First-principles data

Within r2SCAN+rVV10, Bi (space group P63mc) is found to have a ρ_calc of 9.36 g/cm^3, an E_hull (compound itself excluded from the hull) of 34 meV/atom, a cohesive energy of 2.49 eV atom⁻¹ and a D(E_F) of 0.14 per eV per atom. In the lab, Bi (R-3m) shows a density of 9747 kg/m³ and a cohesive energy of 207 kJ/mol (atomisation energy).
monoclinic NbCr₂N₂ (space group C2/m) was studied in r2SCAN+rVV10, where its ρ_calc equals 6.72 g/cm^3, its cohesive energy equals 5.40 eV atom⁻¹ and its D(E_F) equals 0.349 per eV per atom.
Within r2SCAN+U, monoclinic VCuF₄ (space group P2₁/c) is found to have a ρ_calc of 3.82 g/cm^3.
WNi3 (space group Pmmn) (no spin) was studied in r²SCAN, where its ρ_calc equals 12.91 g/cm^3, its cohesive energy equals 5.55 eV atom⁻¹ and its D(E_F) equals 0.631 per eV per atom.
tetragonal MnCuLiGeO₄ (space group I-4) was studied in r2SCAN+U, where its ρ_calc equals 4.64 g/cm^3.
tetragonal Ga₄AgP₃Se₂ (space group P-4m2) was studied in r2SCAN+rVV10, where its ρ_calc equals 4.86 g/cm^3, its E_hull (compound itself excluded from the hull) equals 15 meV/atom and its cohesive energy equals 3.63 eV atom⁻¹.
Within r²SCAN, hexagonal NiWP (space group P-62m) is found to have a ρ_calc of 12.45 g/cm^3, an E_hull (compound itself excluded from the hull) of 52 meV/atom, a cohesive energy of 5.69 eV atom⁻¹ and a D(E_F) of 0.80 per eV per atom.
tetragonal In₂AuZr₂ (space group P4₂/mmc) was studied in r²SCAN, where its ρ_calc equals 8.96 g/cm^3, its E_hull (compound itself excluded from the hull) equals 62 meV/atom, its cohesive energy equals 4.40 eV atom⁻¹ and its D(E_F) equals 0.28 per eV per atom.
Within r²SCAN, rhombohedral TiRbTe₂ (space group R-3m) is found to have a ρ_calc of 5.01 g/cm^3, an E_hull (compound itself excluded from the hull) of 49 meV/atom, a cohesive energy of 3.51 eV atom⁻¹ and a D(E_F) of 0.40 per eV per atom.
Within r²SCAN, orthorhombic Zr₄BaSi₂ (space group Cmcm) is found to have a ρ_calc of 5.21 g/cm^3, an E_hull (compound itself excluded from the hull) of 70 meV/atom, a cohesive energy of 5.51 eV atom⁻¹ and a D(E_F) of 0.48 per eV per atom.
monoclinic GaInNi₂O₅ (space group C2/m) was studied in r2SCAN+U, where its ρ_calc equals 6.42 g/cm^3 and its E_hull (compound itself excluded from the hull) equals 48 meV/atom.
orthorhombic Ir₄Ge₃ (space group Pnma) was studied in r²SCAN, where its ρ_calc equals 15.60 g/cm^3, its E_hull (compound itself excluded from the hull) equals 226 meV/atom, its cohesive energy equals 5.79 eV atom⁻¹ and its D(E_F) equals 0.37 per eV per atom.
tetragonal MoMn₂Ge (space group I4/mmm) was studied in r²SCAN, where its ρ_calc equals 8.11 g/cm^3, its E_hull (compound itself excluded from the hull) equals 109 meV/atom, its cohesive energy equals 4.04 eV atom⁻¹ and its D(E_F) equals 0.51 per eV per atom.
hexagonal PtCs₂Ge₃ (space group P6₃/mcm) (non-spin-polarized) was studied in r²SCAN, where its ρ_calc equals 5.63 g/cm^3 and its cohesive energy equals 3.41 eV atom⁻¹.
hexagonal IrFe (space group P-6m2) was studied in r²SCAN, where its ρ_calc equals 15.56 g/cm^3, its E_hull (compound itself excluded from the hull) equals 108 meV/atom, its cohesive energy equals 5.99 eV atom⁻¹ and its D(E_F) equals 0.68 per eV per atom.
Within r²SCAN, orthorhombic Ti₅AgLi₁₂Si₆O₂₉ (space group Cmm2) is found to have a ρ_calc of 3.21 g/cm^3, an E_hull (compound itself excluded from the hull) of 21 meV/atom and a cohesive energy of 5.73 eV atom⁻¹.
triclinic IrBi₂Se₅ (space group P-1) was studied in r2SCAN+rVV10, where its ρ_calc equals 7.67 g/cm^3, its E_hull (compound itself excluded from the hull) equals 50 meV/atom and its cohesive energy equals 3.65 eV atom⁻¹.
Ge2MoN4 (space group P63/mmc) was studied in r²SCAN, where its ρ_calc equals 6.15 g/cm^3 and its cohesive energy equals 5.00 eV atom⁻¹.
Within r2SCAN+rVV10, B5AsN4 (space group P1) (no spin) is found to have a ρ_calc of 3.04 g/cm^3, a cohesive energy of 6.44 eV atom⁻¹ and a D(E_F) of 0.015 per eV per atom.
triclinic Ca₅MgFe₄C₁₄O₄₀ (space group P-1) was studied in r2SCAN+U, where its ρ_calc equals 2.79 g/cm^3 and its E_hull (compound itself excluded from the hull) equals 13 meV/atom.
orthorhombic VGaF₃ (space group Imma) was studied in r2SCAN+U, where its ρ_calc equals 4.24 g/cm^3 and its E_hull (compound itself excluded from the hull) equals 185 meV/atom.
Within r²SCAN, Hf2ZrNi9 (space group R-3m) is found to have a ρ_calc of 10.67 g/cm^3, an E_hull (compound itself excluded from the hull) of 1 meV/atom, a cohesive energy of 5.50 eV atom⁻¹ and a D(E_F) of 0.25 per eV per atom.
Within r²SCAN, CoAl2 (space group I4/mmm) is found to have a ρ_calc of 4.22 g/cm^3, a cohesive energy of 4.23 eV atom⁻¹ and a D(E_F) of 0.318 per eV per atom.
orthorhombic GaCr₂Ge (space group Cmcm) was studied in r²SCAN, where its ρ_calc equals 6.69 g/cm^3, its E_hull (compound itself excluded from the hull) equals 68 meV/atom, its cohesive energy equals 3.43 eV atom⁻¹ and its D(E_F) equals 0.28 per eV per atom.
CuAl3O6 (space group P2/m) was studied in r²SCAN, where its ρ_calc equals 3.37 g/cm^3, its E_hull (compound itself excluded from the hull) equals 90 meV/atom and its cohesive energy equals 5.72 eV atom⁻¹.
Within r2SCAN+rVV10, AlCrO4F (space group P212121) is found to have a ρ_calc of 2.95 g/cm^3, an E_hull (compound itself excluded from the hull) of -23 meV/atom and a cohesive energy of 5.37 eV atom⁻¹.
orthorhombic OsNa₂F₇ (space group Pnma) was studied in r²SCAN, where its ρ_calc equals 3.69 g/cm^3, its E_hull (compound itself excluded from the hull) equals 77 meV/atom and its cohesive energy equals 4.04 eV atom⁻¹.
Within r2SCAN+U, orthorhombic TcMnO₃ (space group Pnma) is found to have a ρ_calc of 6.21 g/cm^3 and an E_hull (compound itself excluded from the hull) of 11 meV/atom.
Within r²SCAN, cubic Mn₃MgO₄ (space group P-43m) is found to have a ρ_calc of 4.18 g/cm^3, an E_hull (compound itself excluded from the hull) of 44 meV/atom and a cohesive energy of 4.98 eV atom⁻¹.
Within r2SCAN+rVV10, monoclinic Ge₂S₃F₂ (space group P2) is found to have a ρ_calc of 3.18 g/cm^3, an E_hull (compound itself excluded from the hull) of 18 meV/atom and a cohesive energy of 3.89 eV atom⁻¹.
Within r²SCAN, LiCo2Al (space group I4/mmm) is found to have a ρ_calc of 5.39 g/cm^3, an E_hull (compound itself excluded from the hull) of 198 meV/atom, a cohesive energy of 3.73 eV atom⁻¹ and a D(E_F) of 0.26 per eV per atom.
ZnZrN (space group P4/nmm) was studied in r²SCAN, where its ρ_calc equals 7.38 g/cm^3, its E_hull (compound itself excluded from the hull) equals 42 meV/atom, its cohesive energy equals 5.24 eV atom⁻¹ and its D(E_F) equals 0.28 per eV per atom.